Simulation summary

Task: estimate the r2SCAN+rVV10 result for (1-ethyl-1,4-cyclohexadiene)(ethylbenzene)ruthenium adsorbed on a full inhibitor layer of acetic acid (bound by AcOH → C2H3O2* + ½ H2; 7.6 per nm²), less one molecule per cell, on bare Ru(0001) (1.57 nm² cell).
Answer: shortest intermolecular H···H contact (molecule to inhibitor) 2.20 Å, z-position of the precursor Ru relative to the top heavy atom of the undisturbed layer 3.9 Å and Bader net charge of the adsorbate 0.01 e

Task: estimate the scalar-relativistic r2SCAN result for an isolated system of one neutral potassium atom and one neutral bismuth atom (lowest electronic state found, classical scattering by the repulsive part of the potential, Bi striking K at rest, by laboratory energy) (remark: not checked against measurements).
Answer: elastic stopping cross section at 634 eV 869 eV Å², elastic stopping cross section at 1903 eV 1560 eV Å², elastic stopping cross section at 6345 eV 2730 eV Å² and elastic stopping cross section at 19035 eV 4200 eV Å²

Task: estimate the binary-encounter-Bethe (BEB) theory on Hartree-Fock orbitals with an ωB97M-V threshold result for gaseous Nb(OMe) (name: methoxoniobium) (remark: not checked against measurements; Hartree-Fock's electronic state may differ from DFT's).
Answer: total cross section for ionization by electron impact at 8 eV 0.499 Å², total cross section for ionization by electron impact at 10 eV 1.36 Å², total cross section for ionization by electron impact at 12 eV 2.26 Å², total cross section for ionization by electron impact at 15 eV 3.67 Å², total cross section for ionization by electron impact at 20 eV 5.70 Å² and total cross section for ionization by electron impact at 30 eV 8.27 Å²

Task: estimate the HSE06 result for an O vacancy near the interface of amorphous Al2O3 on amorphous InGa3Zn2O8 (1.6 Å into the amorphous InGa3Zn2O8 from interface 2, at a site bonded to 1 Ga + 2 Zn) (remark: one site in one model; one charge is only metastable; the glass itself may hold the carrier; includes a wider rearrangement of the stack; a lower structure may be missing; this method missed its lab check).
Answer: (+2/0) charge transition level above the a-InGa3Zn2O8 VBM 3.58 eV, E_c − E(+2/0), amorphous InGa3Zn2O8 -0.72 eV, (+2/0) charge transition level above the a-Al2O3 VBM 3.20 eV and E_c − E(+2/0), amorphous Al2O3 2.24 eV

Q: What does B2GP-PLYP-D3(BJ)//ωB97X-D3(BJ) give for the gas-phase DEA reaction GeF4(PH3) + e⁻ → GeF3(PH3) + F⁻ (remark: not checked against measurements)?
A: The reaction threshold energy from thermochemistry at 0 K is 1.75 eV.

Task: estimate the HSE06 ΔSCF on r2SCAN geometries result for a Ga–Cu defect pair (Ga(Si)–Cu(i)) in diamond cubic Si (charge 0, atom: Si with 3 Si at 2.35 to 2.37 Å, 1 Ga at 2.44 Å and 1 Cu at 2.69 Å, 2.4 Å from the defect) (remark: such values missed their lab check; one k-point can split like atoms by about 0.3 eV; the frozen core may make Si's shifts 10 to 20% too large).
Answer: Si 2p core-level shift relative to the perfect crystal -0.24 eV

Task: estimate the RPBE on rescaled rev-vdW-DF2 geometries result for P in place of one Ta atom 4.0 Å below the Al-terminated Al3Ta(110) surface (P relaxes off the site) (remark: the same calculation in rev-vdW-DF2 missed its lab check on pure metals).
Answer: reaction energy of P-for-Ta substitution by PH3 gas, with 3/2 H2(g) and solid Ta as by-products 2.15 eV

Task: estimate the HSE06 result for polar orthorhombic (Pca21) Hf0.5Zr0.5O2 with Y on 12.5% of the cation sites and compensating vacancies on 3.12% of the O sites (stress-free, one quasi-random Hf14Zr14Y4O62 cell) (remark: not checked against measurements).
Answer: bulk modulus K (VRH) 200 GPa and shear modulus (Voigt–Reuss–Hill average) 90 GPa

Task: estimate the ωB97M-V without VV10//ωB97X-D3(BJ) result for gaseous SiH3(SMe) (name: (methanethiolato)silane) (remark: not checked against measurements).
Answer: rotationally averaged electronic polarisability in the static limit 9.43 Å³

Task: estimate the r²SCAN result for Ta2Si in I4/mcm (remark: not checked against measurements).
Answer: Fermi surface area (both spin channels included) 18.4 Å⁻², mean Fermi velocity v_F 4.49 ×10⁵ m/s and g(E_F), electronic density of states per atom at the Fermi level 0.475 states/(eV atom)

Task: estimate the r2SCAN with semicore states result for an O atom (bonded to 1 In, 1 Ga and 1 Zn at 1.84 to 2.17 Å) (the higher in coupling of 2 such) in amorphous multicomponent oxide with In, Ga and Zn cations in a mole ratio of 1:1:2 (defect-free, quenched sample 1) (remark: such values missed their lab check; a learned potential made the glass).
Answer: oxygen-17 quadrupolar coupling C_Q 5.91 MHz

Q: What does r²SCAN give for oxygen vacancy in 5:1:3 amorphous In-Ga-Zn oxide (In:Ga:Zn cation ratio) (168-atom sample no. 6, Fermi level at the conduction band minimum, against ½O2) (remark: a learned potential made the glass; not checked against measurements)?
A: The ΔE_f(min) + ΔE_m(long-range) for charge state +2 is 2.51 eV.

Q: What does DD-RSH-CAM give for H on O's site in cubic Y2O3 in Ia-3 (remark: the carriers may be the host's own; a further charge may be stable; this method missed its lab check)?
A: The highest stable charge state is 1 e.

Q: What does B2GP-PLYP-D3(BJ)//ωB97X-D3(BJ) give for the gas-phase dissociative ionization e⁻ + ScMe → Sc⁺ + CH3 + 2 e⁻ (remark: not checked against measurements)?
A: The reaction threshold energy from thermochemistry at 0 K is 8.65 eV.

Task: estimate the optB88-vdW//rev-vdW-DF2 result for the reaction SiCl3CH3* → CH3* + SiCl3* on Ir(111) (remark: the same calculation in rev-vdW-DF2 missed its lab check; only an estimate, as no saddle converged).
Answer: reaction barrier measured from the adsorbed reactant 0.68 eV and TS energy vs. gas-phase reactant 0.07 eV

Q: What does optB88-vdW//rev-vdW-DF2 give for the reaction TaF5(g) + 5 [Al(CH3)2Cl]2(g) → Ta(s) + 5 Al(CH3)2F(g) + 5 Al(CH3)Cl2(g) + 5 CH3(g) (remark: this method missed its lab check, putting depositions too far uphill)?
A: The ΔE_rxn (electronic) is 14.57 eV, the free energy of reaction, ΔG_r, at 200 °C and a partial pressure of 1 bar for each gas is 6.59 eV, the free energy of reaction, ΔG_r, at 300 °C and a partial pressure of 1 bar for each gas is 5.10 eV and the free energy of reaction, ΔG_r, at 400 °C and a partial pressure of 1 bar for each gas is 3.63 eV.

Q: What does r²SCAN give for an O atom (bonded to 2 In and 1 Ga; 3.38 Å from the defect) at interstitial H (charge -1; as a hydroxyl; nearest metals Ga at 2.5 Å, Ga at 2.6 Å, Ga at 2.9 Å, Ga at 3.0 Å and Zn at 3.2 Å) in amorphous multicomponent oxide with In, Ga and Zn cations in a mole ratio of 1:2:1 (remark: not checked against measurements; a learned potential made the glass; metals trap two of the electrons, and in HSE06 such forms are almost never as stable as charge +1; without the cell's charged background, about 0.2 eV higher per unit of positive charge; with the core hole its sign may differ)?
A: The O 1s BE shift (initial state only) vs. mean O BE of the defect-free film is -0.46 eV and the ΔE_B(O 1s, initial state) with respect to the same site in the defect-free cell is -0.08 eV.

Q: What does HSE06 give for Ge incorporated on the Al sublattice in ordered Sc0.125Al0.875N in Cm (an ordered alloy, on the 2a site with 4 N neighbours at a mean 1.91 Å)?
A: The nearest-neighbour distance d_NN of Ge (neighbour: N), charge +1 is 1.85 Å, the Δr(Ge) from the lattice site, q = +1 is 0.00 Å, the nearest-neighbour distance d_NN of Ge (neighbour: N), charge -1 is 1.97 Å, the Δr(Ge) from the lattice site, q = -1 is 0.24 Å, the nearest-neighbour distance d_NN of Ge (neighbour: N), charge -3 is 2.12 Å and the Δr(Ge) from the lattice site, q = -3 is 0.47 Å.

Task: estimate the rev-vdW-DF2 result for BHOC(CF3)(CHC(CF3)(O)) adsorbed on Cu(111).
Answer: shortest B–Cu bond length between adsorbate and surface 2.13 Å, shortest C–Cu bond length between adsorbate and surface 2.07 Å, shortest O–Cu bond length between adsorbate and surface 2.08 Å, B–H bond distance in the adsorbate 1.23 Å, B–O bond distance in the adsorbate 1.36 Å and maximum O-C bond length within the adsorbate 1.43 Å

Task: estimate the ωB97M-V//PBE0-D3(BJ) result for the gas-phase reaction Co(Me-amd)2 → CoH(Me-amd) + CH3NC(CH3)NCH2 (Me-amd: N,N'-dimethylacetamidinate) (remark: not checked against measurements; a ground state's spin is unsure).
Answer: ΔH_rxn at 298 K 261.0 kJ mol⁻¹

Q: What does r2SCAN + transition-state theory with a kT/h prefactor give for regular network Al-O bond near the interface of a-Al2O3 with an a-ZrO2 overlayer (1.0 Å into the amorphous Al2O3 from interface 1, total charge 0, reaction: Al-O + H2 → Al-H + H-O) (remark: one path at one site in one model; not checked against measurements)?
A: The log10 k_f (k_f in s⁻¹, ZPE-corrected) at 125 °C is 9.3, the log10 k_f (k_f in s⁻¹, ZPE-corrected) at 400 °C is 11.0, the zero-point-corrected log10 of the reverse reaction rate in s⁻¹ at 125 °C is 10.0 and the zero-point-corrected log10 of the reverse reaction rate in s⁻¹ at 400 °C is 11.4.

Q: What does r2SCAN on r2SCAN+rVV10 geometries give for intact adsorbed SiMe3F on pristine NiAl(110) (coverage 1.08 per nm²)?
A: The Φ (with adsorbate) is 3.57 eV.

Q: What does transition-state theory on rev-vdW-DF2//r2SCAN+rVV10 give for (cyclopentadienyl)tris(dimethylamido)hafnium adsorbed on a full inhibitor layer of trimethoxy(phenyl)silane (bound by SiPh(OMe)3 → SiC9H13O3* + ½ H2; 1.3 per nm²), less one molecule per cell, on bare W(110) (1.48 nm² cell) (remark: not checked against measurements; with estimated vibrations)?
A: The Arrhenius E_des for intact molecular desorption at 250 °C is 1.49 eV, the lg(k_des/s⁻¹), molecular desorption, T = 150 °C is 6.2, the lg(k_des/s⁻¹), molecular desorption, T = 250 °C is 9.7 and the lg(k_des/s⁻¹), molecular desorption, T = 350 °C is 11.9.

Task: estimate the transition-state theory on RPBE//r2SCAN+rVV10 result for the reaction Zn (adatom) + Ga (top layer) → Zn (top layer) + Ga (adatom) (an adatom's exchange into the top layer) on bare GaP(110) surface (1.25 nm² cell) (remark: not checked against measurements).
Answer: log10 of k in 1/s for the activated step at a temperature of 400 °C 3.2, log10 of k in 1/s for the activated step at a temperature of 550 °C 4.9 and log10 of k in 1/s for the activated step at a temperature of 700 °C 6.2

Task: estimate the optB88-vdW//r2SCAN+rVV10 result for the reaction O-H* + HfCp2Me2 → O-Hf(C5H5)2Me* + CH4 (HfCp2Me2 = bis(cyclopentadienyl)dimethylhafnium) at a full inhibitor layer of butylphosphonic acid (bound by BuPO3H2 + OH* → PC4H10O3* + H2O; 3.4 per nm²) on amorphous SiO2 surface with an OH density of 4.1 nm⁻² (1.45 nm² cell) (remark: not checked against measurements; from a constrained structure, not a true saddle; one patch of a glass that a learned potential made; the slab has a lower form).
Answer: transition-state energy referenced to the reactants at infinite separation 2.36 eV, activation barrier relative to the adsorbed state 3.46 eV and change in transition-state energy due to the inhibitor (inhibited − uninhibited, most favorable site on each) 3.42 eV

Task: estimate the rev-vdW-DF2 result for the Sn_Ni defect 0.5 Å beneath the Ni/Si-terminated (111) surface of NiSi (axes b < a < c) (remark: this method missed its lab check on pure metals; a host atom moved far off its site).
Answer: substitution energy (Sn taken from solid α-Sn, Ni returned to ferromagnetic solid Ni) 0.65 eV

Task: estimate the DD-r2SCAN result for Ni incorporated on the Si sublattice in zinc-blende Si0.5Ge0.5 in F-43m (an ordered alloy, net spin 1 μB at charge -1 and 2 μB at charge -2) (remark: the spin is unsure).
Answer: (2-/-) double acceptor level above the valence band 0.69 eV and (2-/-) double acceptor level below the conduction band 0.41 eV

Q: What does HSE06 on r2SCAN geometries give for an O atom (neighbours Zn at 1.91 Å (which has 3 O), Zn at 1.99 Å (4 O), Zn at 2.14 Å (4 O), In at 2.32 Å (6 O); 2.78 Å from the defect) at an O vacancy (charge +1; the missing O was bonded to 1 In and 2 Zn; nearest metals Zn at 1.9 Å, Zn at 1.9 Å, In at 2.3 Å, Zn at 2.8 Å and Zn at 3.1 Å) in amorphous multicomponent oxide with In, Ga and Zn cations in a mole ratio of 5:1:6 (remark: a learned potential made the glass; it may ionize in a larger cell; this form is never the stable one in HSE06)?
A: The N_s↑ − N_s↓ in the atom's PAW sphere is 0.005 electrons and the spin-up minus spin-down p occupancy of the atom's PAW sphere is 0.042 electrons.

Q: What does PBEsol on r2SCAN+rVV10 geometries give for a shorted capacitor of wurtzite ZnO (0001) between N-ended NbN(111) electrodes (8 cation planes thick, rock-salt NbN strained to fit the film, abrupt single-domain model) (remark: the same calculation in HSE06 missed its lab check; an electrode reconstructed; sensitive to the k-mesh; carriers spilled into the film in r2SCAN+rVV10, so barriers and fields reflect a pinned band edge, not the interface)?
A: The n-type SBH (polarization away from the interface) is -0.79 eV, the electron Schottky barrier height with polarization pointing toward the interface is -0.28 eV, the hole Schottky barrier height with polarization pointing away from the interface is 1.50 eV and the φ_Bp at the interface where P points from the film into the electrode is 0.99 eV.

Q: What does HSE06 give for Ta6Ga5 in P6_3/mmc (r2SCAN structure)?
A: The areal ballistic conductance for transport normal to the (0001) plane is 0.370 ×10¹⁵ S/m², the areal ballistic conductance for transport normal to the (10-10) plane is 0.322 ×10¹⁵ S/m², the areal ballistic conductance for transport normal to the (11-20) plane is 0.322 ×10¹⁵ S/m² and the areal ballistic conductance for transport normal to the (10-11) plane is 0.364 ×10¹⁵ S/m².

Task: estimate the CCSD(T)//ωB97X-D3(BJ) result for the gas-phase dissociative electron attachment e⁻ + ZnEtF → ZnF⁻ + C2H5 (remark: not checked against measurements).
Answer: reaction threshold energy from thermochemistry at 0 K 1.19 eV

Q: What does r²SCAN give for an O atom (bonded to 3 Zn at 1.87 to 1.92 Å) in amorphous InGaZnO4 with a low mass density of 5.24 g cm⁻³ (defect-free, quenched sample 8) (remark: such values missed their lab check; a learned potential made the glass)?
A: The oxygen-17 quadrupolar coupling C_Q is 3.07 MHz and the asymmetry parameter of the nuclear quadrupole interaction is 0.20.